Computed values

Calculations on TiTaWRu (P4mm) with DFT (r2SCAN) yield a lattice constant a of 3.148 Å and a lattice constant c of 6.348 Å.

Calculations on substitutional Si on the As site (Si(As)) in Cu3AsSe4 (P-43m) (1 in 8) with DFT (r2SCAN) yield a lattice constant a of 5.545 Å, a mean distance from the doped site to its 4 nearest neighbours of 2.328 Å and a change in volume per atom of -0.583 %.

Calculations on Ge4Si3C (Cm) with DFT (r2SCAN) yield a lattice constant a of 6.534 Å, a lattice constant b of 3.772 Å, a lattice constant c of 12.51 Å, a density of 4.231 g/cm³, a mean distance to the nearest neighbour of 2.219 Å and a mean distance from Ge to its 4 nearest neighbours of 2.347 Å.

Calculations on Hf2Sb (I4/mmm) with DFT (r2SCAN) yield a lattice constant a of 3.694 Å and a lattice constant c of 9.534 Å.

Calculations on a (001) thin film of HgKSe (about 7 Å thick (on the ordered crystal's own axes)) with DFT (PBEsol) yield a lattice constant a of 4.446 Å, a lattice constant b of 11.27 Å, a mean distance to the nearest neighbour of 2.925 Å and a height between the outermost atoms of 4.259 Å.

Calculations on Ta3Nb2W5 (P2/m) with DFT (r2SCAN) yield a lattice constant a of 2.794 Å, a lattice constant b of 4.543 Å, a lattice constant c of 13.23 Å, a density of 16.32 g/cm³, a mean distance to the nearest neighbour of 2.781 Å and a β of the conventional cell of 93.58 °.

Calculations on substitutional Zr on the Nb site (Zr(Nb)) in Nb2PtTe6 (C2/m) (1 in 10) with r2SCAN+rVV10 yield a lattice constant a of 13.75 Å, a lattice constant b of 3.591 Å, a lattice constant c of 11.31 Å, a mean distance from the doped site to its 7 nearest neighbours of 2.920 Å and a change in volume per atom of 0.860 %.

Calculations on Si substituting for Ga (site 1 of 6) in Ga2NP (Cm) (1 in 12) with DFT (r2SCAN) yield a lattice constant a of 18.06 Å, a lattice constant b of 3.552 Å, a lattice constant c of 5.740 Å, a mean distance from the doped site to its 3 nearest neighbours of 1.802 Å and a change in volume per atom of -0.347 %.

With DFT (r2SCAN), we obtain for Zr4NiGe (I422) a lattice constant a of 6.526 Å and a lattice constant c of 5.427 Å.

Calculations on substitutional Bi on the Sn site (Bi(Sn)) in SnCuHf (I4/mmm) (1 in 10) with DFT (r2SCAN) yield a lattice constant a of 4.023 Å, a lattice constant c of 13.95 Å, a mean distance from the doped site to its 9 nearest neighbours of 2.864 Å and a change in volume per atom of 0.737 %.

With DFT (r2SCAN), we obtain for Al substituting for Ga in Ta10Ga6N (P-31m) (1 in 12) a lattice constant a of 7.685 Å, a lattice constant c of 5.231 Å, a mean distance from the doped site to its 12 nearest neighbours of 2.842 Å and a change in volume per atom of 0.170 %.

Calculations on Bi substituting for Te (site 4 of 4) in HfSnS2Te2 (P3m1) (1 in 12) with r2SCAN+D3(BJ) yield a lattice constant a of 3.808 Å, a lattice constant c of 25.57 Å, a mean distance from the doped site to its 3 nearest neighbours of 2.979 Å and a change in volume per atom of -0.607 %.

With DFT (r2SCAN), we obtain for substitutional Cl on the S site (Cl(S)) in Zn5SSe3Te (R3m) (1 in 4) a lattice constant a of 4.073 Å, a lattice constant c of 49.41 Å, a mean distance from the doped site to its 4 nearest neighbours of 2.640 Å and a change in volume per atom of 1.963 %.

Calculations on substitutional Ga on the Ge site (Ga(Ge)) (next to 2 S and 4 Se) in a sheet of Sn2Ge2S3Se5 (1 in 4) with DFT (r2SCAN) yield a lattice constant a of 6.381 Å, a lattice constant b of 7.231 Å, a height between the outermost atoms of 3.139 Å, a mean distance from the doped site to its 6 nearest neighbours of 2.575 Å and a change in area per atom of -0.658 %.

Calculations on Bi substituting for Te (site 1 of 5) in Cd6STe5 (P3m1) (1 in 15) with DFT (r2SCAN) yield a lattice constant a of 4.546 Å, a lattice constant c of 22.54 Å, a mean distance from the doped site to its 4 nearest neighbours of 2.844 Å and a change in volume per atom of 0.278 %.

With DFT (r2SCAN), we obtain for substitutional In on the Sc site (In(Sc)) in PdScY (P31m) (1 in 9) a lattice constant a of 7.100 Å, a lattice constant c of 4.729 Å, a mean distance from the doped site to its 12 nearest neighbours of 3.175 Å and a change in volume per atom of -0.734 %.